dissociation of SiH3OC(CH3)(CHC(CH3)(O))* into acac* and SiH3* on Si-terminated NiSi2(111), acac: acetylacetonate / harmonic transition-state theory on RPBE//rev-vdW-DF2 / lg(k_rev/s⁻¹) at 300 °C, site-normalised, unit coverages: 2.5 / log10 of the fraction of gas-phase collisions with the surface that lead to reaction at 300 °C: -9.3
CHCC(a) → CHC(a) + C(a), Al3Sc(111), Al/Sc termination / harmonic transition-state theory on optB88-vdW//rev-vdW-DF2 (remark: the same calculation in rev-vdW-DF2 missed its lab check on barriers; an adsorbed atom has sunk below the surface; a much lower path may exist) / lg(k_rev/s⁻¹) at 300 °C, site-normalised, unit coverages: 2.6
dissociation of SiHI3* into SiHI2* and I* on Si-terminated hexagonal MoSi2(10-11) / harmonic transition-state theory on r²SCAN+rVV10//rev-vdW-DF2 (remark: the same calculation in rev-vdW-DF2 missed its lab check on barriers; the surface itself rearranges; an adsorbate has partly split; the saddle is mainly another motion than the bond's breaking; further bonds break past the saddle) / lg(k_rev/s⁻¹) at 300 °C, site-normalised, unit coverages: -3.8
the reaction SiH3OC(CH3)(CHC(CH3)(O))* → acac* + SiH3* on Si-terminated MnP-type RhSi(011) (axes b < a < c), acac: acetylacetonate / harmonic transition-state theory on RPBE//rev-vdW-DF2 (remark: DFT didn't follow the whole path) / lg(k_rev/s⁻¹) at 300 °C, site-normalised, unit coverages: 3.2 / log10 of the fraction of gas-phase collisions with the surface that lead to reaction at 300 °C: -10.5
reaction Rh(cod)(Cp)* → Rh(cyclo[CH2CH2CHCHCH2CHCHCH])(Cp)* + H* on Rh(111), cod: 1,5-cyclooctadiene / harmonic transition-state theory on RPBE//rev-vdW-DF2 (remark: a bond is so stretched that an adsorbate may be little more than its pieces) / lg(k_rev/s⁻¹) at 300 °C, site-normalised, unit coverages: 3.0
O2* → 2 O* on Cp-precovered Ru(0001) (1.9 Cp/nm²), lateral cell area: 1.59 nm² / harmonic transition-state theory on optB88-vdW//rev-vdW-DF2 (remark: the same calculation in rev-vdW-DF2 missed its lab check on clean surfaces' barriers; the saddle is mainly another motion than the bond's breaking) / lg(k_rev/s⁻¹) at 300 °C, site-normalised, unit coverages: -19.5
bromine transfer from adsorbed SiBrI2 to the Si-terminated TiSi(210) surface (b < c < a setting) to form adsorbed SiI2 / harmonic transition-state theory on rev-vdW-DF2 (remark: this method missed its lab check on barriers; a bond is so stretched that an adsorbate may be little more than its pieces; no saddle was found on the path) / lg(k_rev/s⁻¹) at 300 °C, site-normalised, unit coverages: 9.9
CNH* → NH* + C* on Si-terminated NbSi2(10-12) / harmonic transition-state theory on rev-vdW-DF2 (remark: this method missed its lab check on barriers; the surface itself rearranges) / lg(k_rev/s⁻¹) at 300 °C, site-normalised, unit coverages: -2.0
bond scission of adsorbed SiHBr3 that gives SiBr3* and H* on molybdenum (321) / harmonic transition-state theory on rev-vdW-DF2 (remark: this method missed its lab check on barriers; it probably has a faster way to split; only an estimate, as no saddle converged; a reactant or product has no intact minimum) / lg(k_rev/s⁻¹) at 300 °C, site-normalised, unit coverages: -3.3
AlH(CH3)2I* ⟶ AlH(CH3)2* + I* at the Al-terminated (110) facet of γ-phase TiAl / harmonic transition-state theory on r²SCAN+rVV10//rev-vdW-DF2 (remark: the same calculation in rev-vdW-DF2 missed its lab check on barriers; only an estimate, as no saddle converged; the slab's lower magnetic state isn't used) / lg(k_rev/s⁻¹) at 300 °C, site-normalised, unit coverages: 9.5
SiF2I(ads) → SiFI(ads) + F(ads) on NiSi(111) with mixed Ni/Si termination / harmonic transition-state theory on optB88-vdW//rev-vdW-DF2 (remark: the same calculation in rev-vdW-DF2 missed its lab check on barriers; the surface itself rearranges; an adsorbate has partly split) / lg(k_rev/s⁻¹) at 300 °C, site-normalised, unit coverages: 2.2
AlH(CH3)2I + TiI3 → Ti(CH3)I3 + AlH(CH3)I reaction with all species adsorbed on Al-terminated Al3Ti(110) / harmonic transition-state theory on r²SCAN+rVV10//rev-vdW-DF2 (remark: the same calculation in rev-vdW-DF2 missed its lab check on barriers; may include the slab's own magnetism) / lg(k_rev/s⁻¹) at 300 °C, site-normalised, unit coverages: 6.7
Ta(CH3)3Cl2 + AlH(CH3)2 → Ta(CH3)3Cl + AlH(CH3)2Cl reaction with all species adsorbed on Al-terminated Al3Ta(110) / harmonic transition-state theory on rev-vdW-DF2 (remark: this method missed its lab check on barriers; DFT didn't follow the whole path) / lg(k_rev/s⁻¹) at 300 °C, site-normalised, unit coverages: -5.5
I loss from SiI2* to give SiI* and I* on Si-terminated C49-TiSi2(021) (a axis shortest, b axis longest) / harmonic transition-state theory on r²SCAN+rVV10//rev-vdW-DF2 (remark: the same calculation in rev-vdW-DF2 missed its lab check on barriers; the saddle has no imaginary mode on a rigid slab) / lg(k_rev/s⁻¹) at 300 °C, site-normalised, unit coverages: 3.2 / log10 of the fraction of gas-phase collisions with the surface that lead to reaction at 300 °C: 0.0
SiI3(ads) → SiI2(ads) + I(ads) on Ni-terminated δ-Ni2Si(100) (axes b < a < c) / harmonic transition-state theory on rev-vdW-DF2 (remark: this method missed its lab check on barriers; a bond is so stretched that an adsorbate may be little more than its pieces; no saddle was found on the path) / lg(k_rev/s⁻¹) at 300 °C, site-normalised, unit coverages: 5.0
reaction Cu(hfac)2* → Cu(hfac)* + hfac* on Al-terminated θ-CuAl2(001), hfac: hexafluoroacetylacetonate / harmonic transition-state theory on optB88-vdW//rev-vdW-DF2 (remark: the same calculation in rev-vdW-DF2 missed its lab check on barriers; the surface itself rearranges; it probably has a faster way to split) / lg(k_rev/s⁻¹) at 300 °C, site-normalised, unit coverages: -0.9